1. CH$_3$CN adsorbed on the Al/Co-terminated CoAl(110) surface: detailed balance with unit sticking on RPBE//rev-vdW-DF2 (remark: the same calculation in rev-vdW-DF2 missed its lab check on binding energies) log10(k$_{des}$/s⁻¹) at 200 °C 5.4, log10(k$_{des}$/s⁻¹) at 300 °C 7.4, log10(k$_{des}$/s⁻¹) at 400 °C 8.8
2. CH$_2$CNH adsorbed on the Ni/Si-terminated NiSi(111) surface: detailed balance with unit sticking on RPBE//rev-vdW-DF2 (remark: the same calculation in rev-vdW-DF2 missed its lab check on binding energies) log10(k$_{des}$/s⁻¹) at 200 °C 1.3, log10(k$_{des}$/s⁻¹) at 300 °C 4.3, log10(k$_{des}$/s⁻¹) at 400 °C 6.4
3. CH$_3$CHCHC(CH$_3$)O_ads on molybdenum (110): detailed balance with unit sticking on r2SCAN+rVV10//rev-vdW-DF2 (remark: the same calculation in rev-vdW-DF2 missed its lab check on binding energies) log10(k$_{des}$/s⁻¹) at 200 °C -17.2, log10(k$_{des}$/s⁻¹) at 300 °C -10.8, log10(k$_{des}$/s⁻¹) at 400 °C -6.3
4. SiH3Cl adsorbed on Mo/Si-terminated tetragonal MoSi2(110): detailed balance with unit sticking on RPBE//rev-vdW-DF2 (remark: the same calculation in rev-vdW-DF2 missed its lab check on binding energies) log10(k$_{des}$/s⁻¹) at 200 °C 9.3, log10(k$_{des}$/s⁻¹) at 300 °C 10.5, log10(k$_{des}$/s⁻¹) at 400 °C 11.3
5. PH$_3$_ads on rhodium (111): detailed balance with unit sticking on r2SCAN+rVV10//rev-vdW-DF2 (remark: the same calculation in rev-vdW-DF2 missed its lab check on binding energies; the slab's lower magnetic state isn't used) log10(k$_{des}$/s⁻¹) at 200 °C -4.3, log10(k$_{des}$/s⁻¹) at 300 °C -1.0, log10(k$_{des}$/s⁻¹) at 400 °C 1.4
6. CH$_3$CHO_ads on copper (111): detailed balance with unit sticking on rev-vdW-DF2 (remark: this method missed its lab check on binding energies) log10(k$_{des}$/s⁻¹) at 200 °C 12.5, log10(k$_{des}$/s⁻¹) at 300 °C 13.0, log10(k$_{des}$/s⁻¹) at 400 °C 13.2
7. AlCpCl2 adsorbed on Al/Rh-terminated RhAl(110): detailed balance with unit sticking on r2SCAN+rVV10//rev-vdW-DF2 (remark: the same calculation in rev-vdW-DF2 missed its lab check on binding energies) log10(k$_{des}$/s⁻¹) at 200 °C -12.7, log10(k$_{des}$/s⁻¹) at 300 °C -7.2, log10(k$_{des}$/s⁻¹) at 400 °C -3.4
8. Ta(CH$_3$O)$_5$ surface species on an Al$_3$Ta(110) slab with aluminum termination: detailed balance with unit sticking on RPBE//rev-vdW-DF2 (remark: the same calculation in rev-vdW-DF2 missed its lab check on binding energies; some starts fell apart, so it may be short-lived) log10(k$_{des}$/s⁻¹) at 200 °C 6.7, log10(k$_{des}$/s⁻¹) at 300 °C 9.0, log10(k$_{des}$/s⁻¹) at 400 °C 10.7
9. TaCl5 adsorbed on N-terminated ε-TaN(10-11): detailed balance with unit sticking on r2SCAN+rVV10//rev-vdW-DF2 (remark: the same calculation in rev-vdW-DF2 missed its lab check on binding energies) log10(k$_{des}$/s⁻¹) at 200 °C -30.1, log10(k$_{des}$/s⁻¹) at 300 °C -21.9, log10(k$_{des}$/s⁻¹) at 400 °C -16.1
10. CH$_3$CH(CH$_3$)CH$_3$_ads on ruthenium (10$\bar{1}$1): detailed balance with unit sticking on r2SCAN+rVV10//rev-vdW-DF2 (remark: the same calculation in rev-vdW-DF2 missed its lab check on binding energies) log10(k$_{des}$/s⁻¹) at 200 °C 7.9, log10(k$_{des}$/s⁻¹) at 300 °C 9.1, log10(k$_{des}$/s⁻¹) at 400 °C 10.0
11. CH$_3$OH–ScSi(010) adsorption system (scandium/silicon surface termination, Miller indices in the c < a < b setting): detailed balance with unit sticking on optB88-vdW//rev-vdW-DF2 (remark: the same calculation in rev-vdW-DF2 missed its lab check on binding energies; the program warned about an electronic state) log10(k$_{des}$/s⁻¹) at 200 °C 5.9, log10(k$_{des}$/s⁻¹) at 300 °C 7.6, log10(k$_{des}$/s⁻¹) at 400 °C 8.7
12. Al(CH3)I2 adsorbed on Al-terminated γ-TiAl(110): detailed balance with unit sticking on r2SCAN+rVV10//rev-vdW-DF2 (remark: the same calculation in rev-vdW-DF2 missed its lab check on binding energies; some starts fell apart, so it may be short-lived; the slab's lower magnetic state isn't used) log10(k$_{des}$/s⁻¹) at 200 °C -3.3, log10(k$_{des}$/s⁻¹) at 300 °C 0.2, log10(k$_{des}$/s⁻¹) at 400 °C 2.7
13. WOCl_ads on tungsten (110): detailed balance with unit sticking on rev-vdW-DF2 (remark: this method missed its lab check on binding energies) log10(k$_{des}$/s⁻¹) at 200 °C -51.2, log10(k$_{des}$/s⁻¹) at 300 °C -39.0, log10(k$_{des}$/s⁻¹) at 400 °C -30.4
14. Ir(CH$_2$CHCH$_2$)$_3$_ads on iridium (211): detailed balance with unit sticking on optB88-vdW//rev-vdW-DF2 (remark: the same calculation in rev-vdW-DF2 missed its lab check on binding energies) log10(k$_{des}$/s⁻¹) at 200 °C -37.8, log10(k$_{des}$/s⁻¹) at 300 °C -27.9, log10(k$_{des}$/s⁻¹) at 400 °C -20.9
15. SiHF$_3$ surface species on a Mo$_3$Si(110) slab with silicon termination: detailed balance with unit sticking on r2SCAN+rVV10//rev-vdW-DF2 (remark: the same calculation in rev-vdW-DF2 missed its lab check on binding energies) log10(k$_{des}$/s⁻¹) at 200 °C 7.0, log10(k$_{des}$/s⁻¹) at 300 °C 8.7, log10(k$_{des}$/s⁻¹) at 400 °C 9.8
16. CH$_2$CO_ads on cobalt (0001): detailed balance with unit sticking on r2SCAN+rVV10//rev-vdW-DF2 (remark: the same calculation in rev-vdW-DF2 missed its lab check on binding energies) log10(k$_{des}$/s⁻¹) at 200 °C 2.4, log10(k$_{des}$/s⁻¹) at 300 °C 5.0, log10(k$_{des}$/s⁻¹) at 400 °C 6.8